{"compound": "V2FeO3F6", "space_group": "C2", "method": "PBE+U", "formation energy [eV per atom]": -2.6}
{"compound": "AlCdY3S7", "space_group": "P63", "method": "DFT (PBEsol)", "formation energy [eV per atom]": -1.6}
{"compound": "Al2B2N3P", "space_group": "Pmm2", "method": "rev-vdW-DF2", "formation energy [eV per atom]": -0.2}
{"compound": "wurtzite MgSe", "measured": "MgSe (NaCl type (B1), Fm-3m): formation enthalpy -272 kJ/mol, or -1.41 eV/atom (298 K)", "method": "DFT (PBE)", "formation energy [eV per atom]": -1.3}